RPBE on r2SCAN geometries predicts that Ag migration by the vacancy mechanism in W2C in P-31m (on W's site, paired with a vacancy of W) (remark: the same calculation in r2SCAN missed its lab check) has an activation energy of diffusion at a fixed vacancy concentration of 2.86 eV.
ωB97M-V//ωB97X-D3(BJ) predicts that the gas-phase dissociation Si(OH)(OtBu)⁺ → Si(OtBu)⁺ + OH (remark: not checked against measurements) has a dissociation energy at 0 K of 2.59 eV.
rev-vdW-DF2 gives the band of the bend of OH bonded to Si (mixed with the motion of the slab's own bonds; 10 modes per cell) on α-quartz SiO2(10-10) with 7.6 vicinal silanols per nm² (1.3 nm² cell) (remark: not checked against measurements) an IR intensity per cell from the dynamic dipole normal to the surface of 370 km/mol.
HSE06 on r2SCAN geometries gives an In atom (bonded to 5 O at 2.12 to 2.36 Å) in amorphous In-Ga-Zn oxide (In:Ga:Zn = 4:2:3) (defect-free, quenched sample 5) (remark: such values missed their lab check, which had only other elements; a learned potential made the glass) a QCC C_Q for In-115 of 283 MHz.
DD-PBE0 on HSE06 geometries gives As(Si) in beta-Si3N4 in No. 176 (charge -2, spin 1/2, about C1 symmetry, nucleus: N with 3 Si at 1.72 to 1.75 Å, 3.06 Å from the atom with the most spin) (remark: this charge is never the stable one) an isotropic hyperfine parameter A_iso of ¹⁴N of 5.80 MHz, a dipolar hyperfine coupling T of ¹⁴N (A∥ = A_iso + 2T) of 1.86 MHz, a C_Q(¹⁴N) of -2.43 MHz and a local spin population from Voronoi analysis of 0.048 electrons.
DFT-PBEsol gives Rh_3 cluster on the clean RuAl(110) surface (lowest flat-lying form) a minimum intra-cluster Rh-Rh bond length of 2.59 Å, a shortest interatomic distance to Al in the surface of 2.40 Å, a cluster charge by Bader (QTAIM) partitioning of -2.13 e, a total Hirshfeld spin moment of the cluster of 0.0 μ_B and an E_adh, frozen free-cluster reference (positive = bound) of 12.97 eV.
DFT-r2SCAN gives C(O) in m-HfO2 (on the O site with 3 Hf neighbours at a mean 2.08 Å, net spin 1 μB at charge +5 and 0 μB at charge +4) (remark: it has rearranged away from the named sites; one charge is never the lowest (negative U); one vibration describes it poorly; such values missed their lab check) an effective phonon energy at charge +5, +5/+4 configuration coordinate of 38 meV, a S_HR in charge state +4, from the geometry of charge state +5 of 66 and an effective phonon energy at charge +4, +5/+4 configuration coordinate of 42 meV.
ωB97M-V/C-PCM//B3LYP-D4 predicts that the reaction in which H2O2 in water oxidizes the silicon–germanium bond of the SiGe model cluster SiH2F-GeH3 (3 further explicit waters, etchant at 1 mol/L, multistep oxidation) (remark: this method missed its lab check; the change with temperature is unreliable; ωB97M-V's barriers for Ge and SiGe are far above those from measured etch rates) has a lg(k/s⁻¹) per bond from Eyring theory at 80 °C and c(etchant) = 1 mol/L of -2.1.
RPBE on r2SCAN+rVV10 geometries gives a shorted capacitor of polar (Pca21) Hf0.5Zr0.5O2 (001) on Ti-ended TiN(111) and under W(110) (8 cation planes thick, ordered alloy, rock-salt TiN and bcc W strained to fit the film, abrupt single-domain model, polarization counted from cubic fluorite) (remark: not checked against measurements) an up-minus-down polarization difference in n-type SBH, averaged over both electrodes of 0.53 eV and an energy asymmetry between the polar states, E(P_up) − E(P_down) of -0.87 J/m2.
CCSD(T)//ωB97X-D3(BJ) predicts that gas-phase negative ion formation via e⁻ + RuBr(CO)2 → Ru(CO)2⁻ + Br (remark: not checked against measurements) has a thermodynamic energy threshold E_thr at 0 K of 1.98 eV.
DFT-r2SCAN gives an In atom (bonded to 6 O; 3.94 Å from the defect) at interstitial H (charge -1; as H on metal; nearest metals Zn at 1.6 Å, In at 1.8 Å, In at 3.0 Å, Ga at 3.2 Å and In at 3.2 Å) in amorphous In-Ga-Zn-O (In:Ga:Zn = 4:1:1) (remark: such values missed their lab check, which had only other elements; a learned potential made the glass; usually not the lowest form at this charge) a QCC C_Q for In-115 of 343 MHz and an EFG asymmetry parameter η of 0.44.
PBEsol ΔSCF on r2SCAN+rVV10 geometries predicts that a C atom (in C5H15N2Si; bonded to 3 H and N; C-N 1.47 Å; one of 2 alike) of reacted SiMe2(NMe2)2 (split into C5H15N2Si (on Mo) and CH3 (on Mo)) on uncovered (110) face of molybdenum (coverage 0.89 per nm²) (remark: not checked against measurements; other products may be lower) has a ΔBE(C 1s) vs. C bonded to 3 H and N in Me2Si(NMe2)2(g) after adding Φ of the adsorbate-free surface of -0.68 eV.
transition-state theory on optB88-vdW//r2SCAN+rVV10 gives MoCl5 adsorbed on a full inhibitor layer of aniline (bound by aniline + OH* → C6H6N* + H2O; 3.6 per nm²) on wurtzite CoO(0001) with 5.7 bridging OH per nm² (a model of native cobalt oxide) (1.40 nm² cell, gas at 10 Pa) (remark: not checked against measurements; it binds more strongly between the inhibitors; the adsorbed precursor is ionized, so this holds only at about one per cell; this method nearly closes the oxide's gap; with estimated vibrations) a log₁₀ of the equilibrium fractional surface coverage of the undissociated molecule at 400 °C, reactions excluded of -0.1.
r2SCAN+rVV10 predicts that the etch step *OH + *OH → *O + H2O(g) (H2O forming from OH and a neighbouring OH; once the site has reacted with 2 HCl) on tetragonal SrTiO3(001) (clean, SrO-terminated) (1.21 nm² cell) (remark: the saddle covers only a later part of the step) has a r(O-H) at the TS, bond formed of 1.16 Å, an oxygen-hydrogen distance in the transition-state geometry, for the bond that breaks of 1.24 Å, an oxygen-titanium distance in the transition-state geometry, for the bond that breaks of 5.67 Å, an O-Sr distance at the transition state, a bond that the reaction breaks, shorter of two of 2.67 Å, a r‡(O-Sr), longer of two cleaved bonds of 4.29 Å and a minimum possible magnitude of the TS imaginary frequency of 234 cm⁻¹.
PBEsol + Landauer transport gives the (321) twin boundary in C11b MoSi2 (remark: the same calculation in r2SCAN missed its lab check on pure metals' clean boundaries; sensitive to the cell, as the crystal has few channels) an area-specific resistance of 29.8 fΩ m², a mean probability of electron backscattering at the interface of 78.8 % and a Landauer G/A of 0.02644 ×10¹⁵ S/m².
rev-vdW-DF2 gives the O-transfer step from adsorbed HCO to the Ru(10-11) surface, HCO* → CH* + O* (remark: not checked against measurements) a Δ_rE for separately adsorbed species of -1.33 eV.